First-principles data

At the r²SCAN+rVV10 level, UOSeBr in R3m shows a valence-band hole effective mass within the ab plane of 6.3 m_0 and a hole eff. mass (c direction) of 17 m_0. At the r²SCAN+rVV10 level, C$_{13}$H$_{13}$Cl$_{2}$CuN$_{3}$OS in P-1, triclinic shows a hole mass 3° off [110] of 8.2 m_0 and a valence-band hole effective mass at an angle of 5° to the reciprocal axis c* of 40 m_0. At the r2SCAN level, Ac$_{5}$Bi$_{2}$O$_{10}$Cl in C2/m, monoclinic shows a hole mass 7° off [10−1] of 1.5 m_0, a m$_{h}$* (∥ b) of 4.6 m_0 and a hole mass 14° off [101] of 6.4 m_0. According to r2SCAN, RbLiThO$_{3}$ in Cmcm, orthorhombic has a hole eff. mass (c direction) of 0.65 m_0 and an a-axis hole effective mass of 2.1 m_0. According to r²SCAN+rVV10, K3AcNp2S6 in C2/m has an a-axis hole effective mass of 1.2 m_0, a m$_{h}$* (∥ b) of 1.3 m_0 and an out-of-plane hole effective mass (⊥ ab) of 13 m_0. At the r2SCAN level, Rb$_{2}$AgLuF$_{6}$ in I4/m, tetragonal shows a valence-band hole effective mass within the ab plane of 3.1 m_0 and a hole eff. mass (c direction) of 25 m_0. According to r²SCAN+U, BiCoPaO$_{5}$ in C2/c, monoclinic has a m$_{h}$* (∥ b) of 11 m_0 and a hole eff. mass (c direction) of 12 m_0. According to r²SCAN+U, cobalt borate phosphate in Cm, monoclinic has a hole effective mass at 11° from the a axis of 7.1 m_0, a m$_{h}$* (∥ b) of 27 m_0 and a valence-band hole effective mass at an angle of 11° to the reciprocal axis c* of 29 m_0. According to r²SCAN+U, delafossite CuFeO2 in R-3m has a valence-band hole effective mass within the ab plane of 2.8 m_0 and a hole eff. mass (c direction) of 8.9 m_0. At the r²SCAN+rVV10 level, Gd$_{2}$(C$_{3}$H$_{2}$O$_{6}$)$_{3}$·6H$_{2}$O in R32, rhombohedral shows a valence-band hole effective mass within the ab plane of 4.8 m_0 and a hole eff. mass (c direction) of 2.2 m_0. According to r²SCAN+U+rVV10, RbPbCoCl5 in C2/c has a hole mass 2° off the c-axis of 0.90 m_0, a m$_{h}$* (∥ b) of 6.2 m_0 and a m$_{h}$* (2° from a*) of 15 m_0. At the r²SCAN+rVV10 level, RbLaMgSe$_{3}$ in Cmcm, orthorhombic shows an a-axis hole effective mass of 1.1 m_0, a m$_{h}$* (∥ b) of 4.5 m_0 and a hole eff. mass (c direction) of 9.3 m_0. At the r²SCAN+rVV10 level, Mn(C$_{4}$H$_{4}$N$_{2}$)$_{2}$(SeCN)$_{2}$ in C2/m, monoclinic shows a valence-band hole effective mass at an angle of 19° to the reciprocal axis c* of 2.3 m_0. According to r2SCAN, neodymium pentaphosphate in P2$_{1}$/c, monoclinic has a hole mass 6° off the c-axis of 19 m_0 and a m$_{h}$* (∥ b) of 23 m_0. According to r²SCAN+U, Li$_{2}$TlCrF$_{8}$ in Cmmm, orthorhombic has an a-axis hole effective mass of 11 m_0 and a m$_{h}$* (∥ b) of 22 m_0. At the r²SCAN+U level, Ca2MnAl2Si3O12(OH) in P21/m shows a valence-band hole effective mass at an angle of 14° to the reciprocal axis c* of 20 m_0. At the r2SCAN level, Pb$_{3}$TeO$_{6}$ in R-3, rhombohedral shows a valence-band hole effective mass within the ab plane of 1.5 m_0 and a hole eff. mass (c direction) of 2.9 m_0. According to r2SCAN, Li$_{2}$ScReN$_{4}$ in I2$_{1}$2$_{1}$2$_{1}$, orthorhombic has a m$_{h}$* (∥ b) of 1.6 m_0, an a-axis hole effective mass of 1.7 m_0 and a hole eff. mass (c direction) of 2.1 m_0. At the r2SCAN level, ordered Ba$_{0.5}$Sr$_{0.5}$Si$_{2}$O$_{2}$N$_{2}$ in P1, triclinic shows a hole mass 4° off [110] of 2.0 m_0, a m$_{h}$* along [1−10] of 3.4 m_0 and a valence-band hole effective mass at an angle of 4° to the reciprocal axis c* of 15 m_0. According to r2SCAN, La$_{3}$CmO$_{4}$Cl$_{4}$ in Pmm2, orthorhombic has an a-axis hole effective mass of 8.0 m_0. At the r²SCAN+rVV10 level, RbBiH$_{2}$F$_{8}$ in P-1, triclinic shows a m$_{h}$* along [110] of 1.9 m_0 and a m$_{h}$* along [1−10] of 33 m_0. At the r²SCAN+rVV10 level, KBaYBr6 in P-31c shows a valence-band hole effective mass within the ab plane of 6.4 m_0 and a hole eff. mass (c direction) of 1.2 m_0. According to r²SCAN+rVV10, C$_{18}$H$_{10}$N$_{2}$S$_{2}$ in Pmn2$_{1}$, orthorhombic has a hole eff. mass (c direction) of 7.5 m_0. According to r2SCAN, LaNd3Al4O12 in R32 has a valence-band hole effective mass within the ab plane of 2.0 m_0 and a hole eff. mass (c direction) of 1.8 m_0.